First-principles data

With DFT (r2SCAN), we obtain for HfWCr (Imma) a Hf 5d PDOS per atom integrated over occupied states of 3.0, a Hf 5d-band center vs. EF (occupied states) of -1.85 eV, a W 5d PDOS per atom integrated over occupied states of 5.0, a W 5d-band center vs. EF (occupied states) of -2.37 eV, a Cr 3d PDOS per atom integrated over occupied states of 5.1 and a Cr 3d-band center vs. EF (occupied states) of -1.79 eV.

Calculations on Cu2MgTiSe4 (I-42m) with DFT (r2SCAN) yield a Cu 3d PDOS per atom integrated over occupied states of 9.8, a VBM-referenced center of mass of the occupied Cu 3d partial DOS of -1.63 eV, a Ti 3d PDOS per atom integrated over occupied states of 2.6, a VBM-referenced center of mass of the occupied Ti 3d partial DOS of -2.35 eV, a Se 4p PDOS per atom integrated over occupied states of 4.9 and a VBM-referenced center of mass of the occupied Se 4p partial DOS of -3.18 eV.

With DFT (r2SCAN), we obtain for SrLaTa2O3N3 (P1) an O 2p PDOS per atom integrated over occupied states of 5.0, a VBM-referenced center of mass of the occupied O 2p partial DOS of -4.20 eV, a N 2p PDOS per atom integrated over occupied states of 4.2 and a VBM-referenced center of mass of the occupied N 2p partial DOS of -2.28 eV.

Calculations on C6H3OP (Pnma) with r2SCAN+rVV10 yield a C 2p PDOS per atom integrated over occupied states of 3.0, a VBM-referenced center of mass of the occupied C 2p partial DOS of -2.67 eV, a H 1s PDOS per atom integrated over occupied states of 0.7, a VBM-referenced center of mass of the occupied H 1s partial DOS of -6.95 eV, a P 3p PDOS per atom integrated over occupied states of 1.8 and a VBM-referenced center of mass of the occupied P 3p partial DOS of -6.46 eV.

Calculations on Ir9RhNb2 (P4/mmm) with DFT (r2SCAN) yield a Nb 4d PDOS per atom integrated over occupied states of 4.1, a Nb 4d-band center vs. EF (occupied states) of -3.75 eV, a Rh 4d PDOS per atom integrated over occupied states of 8.2, a Rh 4d-band center vs. EF (occupied states) of -3.15 eV, an Ir 5d PDOS per atom integrated over occupied states of 7.8 and an Ir 5d-band center vs. EF (occupied states) of -3.64 eV.

With DFT (r2SCAN), we obtain for Sn2W3V3 (R32) a Sn 5p PDOS per atom integrated over occupied states of 3.0 and a Sn 5p-band center vs. EF (occupied states) of -4.13 eV.

With DFT (r2SCAN), we obtain for CaSr2Ba8 (C2/m) a Ba 5p PDOS per atom integrated over occupied states of 6.0 and a Ba 5p-band center vs. EF (occupied states) of -14.70 eV.

With r2SCAN+rVV10, we obtain for Ta4FeTe4 (Pbam) a Te 5p PDOS per atom integrated over occupied states of 4.3 and a Te 5p-band center vs. EF (occupied states) of -3.06 eV.

Calculations on TlSbP2Se6 (P21) with r2SCAN+rVV10 yield a P 3p PDOS per atom integrated over occupied states of 3.0, a Se 4p PDOS per atom integrated over occupied states of 4.4 and a VBM-referenced center of mass of the occupied Se 4p partial DOS of -2.38 eV.

Calculations on MnSrTl2Cl6 (R-3) with r2SCAN+U+rVV10 yield a Tl 6s PDOS per atom integrated over occupied states of 2.0, a VBM-referenced center of mass of the occupied Tl 6s partial DOS of -3.04 eV, a Tl 6p PDOS per atom integrated over occupied states of 0.7, a Mn 3d PDOS per atom integrated over occupied states of 5.2, a VBM-referenced center of mass of the occupied Mn 3d partial DOS of -2.42 eV and a Cl 3p PDOS per atom integrated over occupied states of 5.6.

Calculations on ordered Cs1.5K0.5TlBr3 (C2/m) with r2SCAN+rVV10 yield a Tl 6p PDOS per atom integrated over occupied states of 0.8, a Br 4p PDOS per atom integrated over occupied states of 5.6 and a VBM-referenced center of mass of the occupied Br 4p partial DOS of -1.18 eV.

Calculations on CdHgRbBr5 (C2/c) with r2SCAN+rVV10 yield a Rb 4p PDOS per atom integrated over occupied states of 6.0, a VBM-referenced center of mass of the occupied Rb 4p partial DOS of -9.09 eV, a Hg 5d PDOS per atom integrated over occupied states of 10, a VBM-referenced center of mass of the occupied Hg 5d partial DOS of -5.48 eV, a Cd 4d PDOS per atom integrated over occupied states of 10 and a VBM-referenced center of mass of the occupied Cd 4d partial DOS of -7.09 eV.